DFT results

With rVV10, we obtain for a silver-for-ruthenium substitution (Ag(Ru)) in Al2Ru (space group #139) (under -0.5% of biaxial strain in the (001) plane, 1 in 9) (remark: doubtful: the moment doesn't fit the electron count, so bands are partly filled on this k-mesh) a net spin moment of the cell of 0.600 μB and a largest spin moment on one atom of 0.087 μB.

With GGA-PBE, we obtain for Pb substituting for In in InGa2AlSb4 (space group Pm) (1 in 4) (remark: doubtful) a net spin moment of the cell of 0.219 μB and a largest spin moment on one atom of 0.016 μB.

With GGA-PBE, we obtain for a vanadium-for-zirconium substitution in cubic BaO3Zr (space group #221) (1 in 8) a net spin moment of the cell of 1 μB and a largest spin moment on one atom of 1.026 μB.

Calculations on a neutral hafnium monovacancy (V(Hf)) (site 2 of 3) in Hf3S5Se (space group #156) (36-atom cell) with r²SCAN (remark: doubtful: the moment doesn't fit the electron count, so bands are partly filled on this k-mesh) yield a net spin moment of the cell of 3.423 μB and a largest spin moment on one atom of 0.385 μB.

Calculations on Sn substituting for Ga in ScInGaAlS6 (space group R3) (1 in 4) with GGA-PBE (remark: doubtful) yield a net spin moment of the cell of 0.261 μB and a largest spin moment on one atom of 0.050 μB.

With GGA-PBEsol, we obtain for a neutral interstitial fluorine atom (F(i)) in Al2InO6Sc (space group #146) (40-atom cell) a net spin moment of the cell of 1 μB and a largest spin moment on one atom of 0.108 μB.

Calculations on an indium-for-tin substitution (In(Sn)) in vacancy-ordered double perovskite Br6Rb2Sn (space group #225) (1 in 4) with r²SCAN (remark: doubtful) yield a net spin moment of the cell of 0.496 μB and a largest spin moment on one atom of 0.039 μB.

Calculations on a gallium-for-silicon substitution (Ga(Si)) in willemite-II N4Si3 (space group #220) (8.33% Ga) with PBE+D3(BJ) (remark: doubtful) yield a net spin moment of the cell of 0.006 μB and a largest spin moment on one atom of 0.000 μB.

Calculations on a neutral zinc monovacancy (V(Zn)) in Cd3S4Zn (space group #215) (32-atom cell) with LDA yield a net spin moment of the cell of 0.000 μB and a largest spin moment on one atom of 0.000 μB.

Calculations on a nitrogen-for-oxygen substitution (N(O)) (5-fold site) in CaMnO3 (space group #62) (4.17% N) with optB88-vdW (remark: not the ground state) yield a net spin moment of the cell of 23 μB and a largest spin moment on one atom of 2.693 μB.

With GGA-PBEsol, we obtain for a neutral oxygen monovacancy (V(O)) (next to 4 Mg and 2 Mn) in Mg3MnO4 (space group #221) (32-atom cell) a net spin moment of the cell of 0.001 μB and a largest spin moment on one atom of 4.244 μB.

With GGA-PBE, we obtain for Mg substituting for Sn (site 5 of 5) in Si6GeSn5 (space group P3m1) (1 in 15) (remark: doubtful) a net spin moment of the cell of 0.453 μB and a largest spin moment on one atom of 0.031 μB.